Calculated properties

Q: What does PET-OMAD-S (machine-learned potential) give for ScLiZnAl [F-43m]?
A: The Voigt–Reuss–Hill shear modulus is 42.90 GPa, the Young's modulus (Voigt–Reuss–Hill average) is 106.4 GPa, the stiffness matrix element C11 is 103.6 GPa, the stiffness matrix element C12 is 50.47 GPa, the stiffness matrix element C44 is 59.14 GPa and the Voigt-Reuss-Hill Poisson ratio ν_VRH is 0.240.

Task: estimate the GGA-PBEsol result for Na2SrPbCl6 [R3].
Answer: Voigt–Reuss–Hill shear modulus 7.93 GPa, Young's modulus (Voigt–Reuss–Hill average) 21.25 GPa, stiffness matrix element C11 33.82 GPa, stiffness matrix element C12 19.57 GPa and stiffness matrix element C13 17.08 GPa

Q: What does PET-OMat-S (machine-learned potential) give for ordered LiAl0.5Ga0.5I4 [C2]?
A: The Voigt–Reuss–Hill shear modulus is 2.43 GPa, the Young's modulus (Voigt–Reuss–Hill average) is 6.01 GPa, the highest Γ-point phonon frequency of the simulation cell is 329.4 cm⁻¹, the energy of mixing ΔE_mix (reference states: LiGaI4 and LiAlI4, both in space group I-4) is 0.005 meV atom⁻¹, the Voigt-Reuss-Hill Poisson ratio ν_VRH is 0.235 and the longitudinal acoustic velocity (polycrystalline average) is 1.423 km s⁻¹.

Q: What does EAM (force field) give for Zr2AgAl [P4/mmm]?
A: The Voigt–Reuss–Hill shear modulus is 20.66 GPa, the Young's modulus (Voigt–Reuss–Hill average) is 57.89 GPa, the stiffness matrix element C11 is 152.9 GPa, the stiffness matrix element C12 is 66.63 GPa, the stiffness matrix element C13 is 87.98 GPa and the stiffness matrix element C33 is 101.2 GPa.